| crystal | symmetry | case | functional | remark | result |
|---|---|---|---|---|---|
| KTaO$_{3}$ in its perovskite form | - | P4mm phase, (001) film, biaxial strain of -3% | DFT (PBEsol) | not checked against measurements; functionals give different space groups | lowest zone-center optical phonon (20-atom cell, no LO-TO splitting) 43 cm-1; highest zone-center optical phonon (20-atom cell, no LO-TO splitting) 995 cm-1 |
| HfO$_{2}$($\bar{1}$11) (monoclinic, hydroxylated, terminal OH 2.3/nm², bridging OH 2.3/nm²) | - | band of the O-H stretch of hydrogen-bonded OH bonded to two Hf (the lower in wavenumber of 2 such; one mode per cell) at the reacting site before the step (O)2HfCl2* + H2O → (O)2HfCl(OH)* + HCl (earlier: HfCl4 binds at O-H and loses Cl as HCl, then the grafted group loses Cl as HCl to another O-H), 1.3 nm² surface cell | r²SCAN+rVV10 | not checked against measurements | infrared intensity (per cell, field normal to the surface) 26 km/mol |
| α-quartz SiO2(0001) with 9.7 geminal silanols per nm² | - | C atom (in C12H33HfN4; bonded to 3 H and C; C-C 1.53 Å; one of 3 alike) of reacted Hf(NEtMe)4 (turned into C12H33HfN4 (with H from the slab, on O)), coverage 0.70 per nm² | r²SCAN ΔSCF on r²SCAN+rVV10 geometries | not checked against measurements; other products may be lower | core-level C 1s binding-energy shift (relative to C bonded to 3 H and C in gaseous Hf(NEtMe)4) -0.07 eV; initial-state part of the C 1s shift (relative to C bonded to 3 H and C in gaseous Hf(NEtMe)4) 0.51 eV; final-state (screening) part of the C 1s shift (relative to C bonded to 3 H and C in gaseous Hf(NEtMe)4) -0.58 eV |
| diamond cubic silicon | Fd$\bar{3}$m, no. 227 | $\mathrm{H_{i}}$-$\mathrm{Fe_{i}}$, charge +2, spin 3/2, about Cs symmetry, nucleus: Si with 4 Si at 2.35 to 2.41 Å and 1 Fe at 2.77 Å, 2.77 Å from the atom with the most spin, mean of 2 alike | hybrid DFT (HSE06) | the isotropic part lacks core polarization | isotropic ²⁹Si hyperfine coupling a -5.29 MHz; axial ²⁹Si hyperfine coupling b (A∥ = a + 2b) -0.42 MHz |
| initially bare amorphous Al$_{2}$O$_{3}$ slab with 0.9 O/nm² removed and 2 F added in place of each | - | reaction O(surface) + F2(g) → 2 F(surface) + 1/2 O2(g), 1.11 nm² supercell | RPBE//r²SCAN+rVV10 | not checked against measurements; a rebuilt layer, which a real surface needn't reach; one patch of a glass that a learned potential made; the slab may be too thin | mean reaction energy (from zero up to this coverage) -5.44 eV |
| the asymmetric 44.4° grain boundary (1 -11 5)/(-1 -1 1) (Σ21) in bcc Mo | - | - | RPBE | not checked against measurements | grain boundary energy 1.95 J/m² |
| amorphous organosilica (SiCOH) with a quarter of its siloxane linkages replaced by Si-CH$_{2}$-Si (represented by Si$_{32}$C$_{16}$O$_{48}$H$_{32}$) | - | one triplet O2 molecule, bottleneck of one cell, d(center–nearest atom) = 1.78 Å in the unperturbed host, guest–host d$_{min}$ = 2.22 Å for O···H | r²SCAN+rVV10 | the glass is a bond-switching model; the search can miss sites where the gas takes an electron or reacts | length of the hop over the barrier 7.5 Å; largest net move of an atom of the glass in the hop over the barrier 0.5 Å; barrier of that single hop from its shallower side (at coarser settings) 0.23 eV; barrier of that single hop from its deeper side (at coarser settings) 0.26 eV |
| gas-phase ion-pair dissociation e⁻ + SCl$_{3}$ → SCl$_{2}$⁺ + Cl⁻ + e⁻ | - | - | B2GP-PLYP-D3(BJ)//ωB97X-D3(BJ) | not checked against measurements | thermochemical threshold energy at 0 K 6.57 eV |